Simulation summary

w-AlN with 33.3% Sc on the cation sublattice, ordered as complete columns parallel to c, stress-free, Al32Sc16N48 cell, uniform polarization reversal through the layered hexagonal structure by DFT-LDA → ½ΔP on switching, c-axis component 109.7 μC/cm²
wz-GaN with a cation-site Sc concentration of 58.3%, stress-free, one quasi-random Sc28Ga20N48 cell, uniform polarization reversal through the layered hexagonal structure by r²SCAN → ½ΔP on switching, c-axis component 84.4 μC/cm²
wurtzite GaN with Y on 8.33% of the cation sites, (0001) film at +3% biaxial strain, one quasi-random Ga44Y4N48 cell, uniform polarization reversal through the layered hexagonal structure by GGA-PBEsol → ½ΔP on switching, c-axis component 115.0 μC/cm²
wz-ZnO with a cation-site Mg concentration of 16.7%, stress-free, one quasi-random Zn40Mg8O48 cell, uniform polarization reversal through the layered hexagonal structure by DFT-LDA → ½ΔP on switching, c-axis component 86.7 μC/cm²
wurtzite GaN with Sc on 16.7% of the cation sites, (0001) film at 0% biaxial strain, one quasi-random Ga40Sc8N48 cell, uniform polarization reversal through the layered hexagonal structure by r2SCAN+rVV10 → ½ΔP on switching, c-axis component 126.2 μC/cm², average anion displacement relative to the cations 1.242 Å, effective charge of an anion over its travel -2.99 e
wz-GaN with a cation-site Sc concentration of 33.3%, (0001) film at +2% biaxial strain, one quasi-random Ga32Sc16N48 cell, uniform polarization reversal through the layered hexagonal structure by DFT-LDA → ½ΔP on switching, c-axis component 106.6 μC/cm²
wz-GaN with a cation-site B concentration of 8.33%, (0001) film at +3% biaxial strain, one quasi-random Ga44B4N48 cell, uniform polarization reversal through the layered hexagonal structure by r2SCAN+rVV10 → ½ΔP on switching, c-axis component 127.8 μC/cm², average anion displacement relative to the cations 1.172 Å, effective charge of an anion over its travel -3.06 e
wurtzite GaN with Y on 50% of the cation sites, stress-free, one quasi-random Ga24Y24N48 cell, uniform polarization reversal through the layered hexagonal structure by r2SCAN+rVV10 → ½ΔP on switching, c-axis component 82.8 μC/cm², average anion displacement relative to the cations 0.955 Å, effective charge of an anion over its travel -3.10 e
wurtzite Al0.67Sc0.33N with Gd on 4.17% of the cation sites, stress-free, one quasi-random Al30Sc16Gd2N48 cell, uniform polarization reversal through the layered hexagonal structure by DFT-LDA → ½ΔP on switching, c-axis component 104.0 μC/cm²
wurtzite AlN with B on 16.7% of the cation sites, with the dopants confined to every second basal plane, stress-free, Al40B8N48 cell, uniform polarization reversal through the layered hexagonal structure by GGA-PBEsol → ½ΔP on switching, c-axis component 143.6 μC/cm²
wurtzite Al0.75Sc0.25N with B on 8.33% of the cation sites, (0001) film at -2% biaxial strain, one quasi-random Al32Sc12B4N48 cell, uniform polarization reversal through the layered hexagonal structure by r2SCAN+rVV10 → ½ΔP on switching, c-axis component 129.8 μC/cm², average anion displacement relative to the cations 1.185 Å, effective charge of an anion over its travel -2.95 e
wurtzite GaN with Gd on 41.7% of the cation sites, stress-free, one quasi-random Ga28Gd20N48 cell, uniform polarization reversal through the layered hexagonal structure by DFT-LDA → ½ΔP on switching, c-axis component 103.8 μC/cm²
w-GaN with 41.7% Sc on the cation sublattice, ordered as complete columns parallel to c, stress-free, Ga28Sc20N48 cell, uniform polarization reversal through the layered hexagonal structure by r2SCAN+rVV10 → ½ΔP on switching, c-axis component 110.2 μC/cm², average anion displacement relative to the cations 1.125 Å, effective charge of an anion over its travel -3.04 e
wz-AlN with a cation-site Ga concentration of 83.3%, stress-free, one quasi-random Ga40Al8N48 cell, uniform polarization reversal through the layered hexagonal structure by DFT-LDA → ½ΔP on switching, c-axis component 137.0 μC/cm²
hexagonal wurtzite Ga0.75Sc0.25N with compensating cation and N vacancies at sublattice site fractions of 4.17% and 4.17% respectively, stress-free, one quasi-random Ga34Sc12N46 cell, uniform polarization reversal through the layered hexagonal structure by r2SCAN+rVV10 (remark: includes an atom's hop to another site) → ½ΔP on switching, c-axis component 121.4 μC/cm², average anion displacement relative to the cations 1.274 Å, effective charge of an anion over its travel -2.94 e
wz-AlN with a cation-site Sc concentration of 8.33%, (0001) film at +1% biaxial strain, one quasi-random Al44Sc4N48 cell, uniform polarization reversal through the layered hexagonal structure by GGA-PBEsol → ½ΔP on switching, c-axis component 122.8 μC/cm²
wz-Al0.67Sc0.33N with a cation-site Y concentration of 8.33%, (0001) film at +1% biaxial strain, one quasi-random Al28Sc16Y4N48 cell, uniform polarization reversal through the layered hexagonal structure by GGA-PBEsol → ½ΔP on switching, c-axis component 90.7 μC/cm²
wz-GaN with a cation-site B concentration of 4.17%, (0001) film at +3% biaxial strain, one quasi-random Ga46B2N48 cell, uniform polarization reversal through the layered hexagonal structure by DFT-LDA → ½ΔP on switching, c-axis component 127.9 μC/cm²
wz-Al0.67Sc0.33N with a cation-site Ga concentration of 16.7%, stress-free, one quasi-random Al24Sc16Ga8N48 cell, uniform polarization reversal through the layered hexagonal structure by GGA-PBEsol → ½ΔP on switching, c-axis component 111.9 μC/cm²
wurtzite GaN with Mg on 6.25% of the cation sites and compensating vacancies on 2.08% of the N sites, stress-free, one quasi-random Ga45Mg3N47 cell, uniform polarization reversal through the layered hexagonal structure by r2SCAN+rVV10 → ½ΔP on switching, c-axis component 129.8 μC/cm², average anion displacement relative to the cations 1.271 Å, effective charge of an anion over its travel -2.99 e
wurtzite polymorph of ZnO, (0001) film at -1% biaxial strain, uniform polarization reversal through the layered hexagonal structure by GGA-PBEsol → ½ΔP on switching, c-axis component 89.9 μC/cm²
wz-ZnO with a cation-site Mg concentration of 58.3%, stress-free, one quasi-random Mg28Zn20O48 cell, uniform polarization reversal through the layered hexagonal structure by r2SCAN+rVV10 → ½ΔP on switching, c-axis component 79.5 μC/cm², average anion displacement relative to the cations 1.160 Å, effective charge of an anion over its travel -2.01 e
wurtzite-type Al0.75Sc0.25N doped with magnesium on 2.08% of the cation sites and oxygen on 2.08% of the anion sites, stress-free, one quasi-random Al35Sc12MgN47O cell, uniform polarization reversal through the layered hexagonal structure by DFT-LDA → ½ΔP on switching, c-axis component 115.9 μC/cm²
wurtzite Al0.75Sc0.25N with Y on 4.17% of the cation sites, stress-free, one quasi-random Al34Sc12Y2N48 cell, uniform polarization reversal through the layered hexagonal structure by DFT-LDA → ½ΔP on switching, c-axis component 113.1 μC/cm²
wurtzite Al0.75Sc0.25N with Ga on 16.7% of the cation sites, (0001) film at -2% biaxial strain, one quasi-random Al28Sc12Ga8N48 cell, uniform polarization reversal through the layered hexagonal structure by DFT-LDA → ½ΔP on switching, c-axis component 131.7 μC/cm²
Sc-substituted wurtzite AlN (50% of all cation sites) with neighboring c-plane cation layers filled one by one, stress-free, Al24Sc24N48 cell, uniform polarization reversal through the layered hexagonal structure by r2SCAN+rVV10 → ½ΔP on switching, c-axis component 112.4 μC/cm², average anion displacement relative to the cations 1.186 Å, effective charge of an anion over its travel -2.90 e
w-Zn0.67Mg0.33O with 8.33% Y and 4.17% compensating vacancies on the cation sublattice, stress-free, one quasi-random Zn26Mg16Y4O48 cell, uniform polarization reversal through the layered hexagonal structure by r2SCAN+rVV10 (remark: includes an atom's hop to another site) → ½ΔP on switching, c-axis component 78.4 μC/cm², average anion displacement relative to the cations 1.160 Å, effective charge of an anion over its travel -2.01 e
wz-AlN with a cation-site Y concentration of 16.7%, (0001) film at -3% biaxial strain, one quasi-random Al40Y8N48 cell, uniform polarization reversal through the layered hexagonal structure by DFT-LDA → ½ΔP on switching, c-axis component 138.1 μC/cm²
wz-Al0.75Sc0.25N with a cation-site B concentration of 4.17%, stress-free, one quasi-random Al34Sc12B2N48 cell, uniform polarization reversal through the layered hexagonal structure by r²SCAN → ½ΔP on switching, c-axis component 117.5 μC/cm²
wz-ZnO with a cation-site Mg concentration of 50%, stress-free, one quasi-random Zn24Mg24O48 cell, uniform polarization reversal through the layered hexagonal structure by r²SCAN → ½ΔP on switching, c-axis component 80.6 μC/cm²
wz-GaN with a cation-site Gd concentration of 8.33%, (0001) film at -2% biaxial strain, one quasi-random Ga44Gd4N48 cell, uniform polarization reversal through the layered hexagonal structure by r²SCAN → ½ΔP on switching, c-axis component 135.2 μC/cm²
wz-Ga0.75Sc0.25N with a cation-site Gd concentration of 12.5%, stress-free, one quasi-random Ga30Sc12Gd6N48 cell, uniform polarization reversal through the layered hexagonal structure by r²SCAN → ½ΔP on switching, c-axis component 108.0 μC/cm²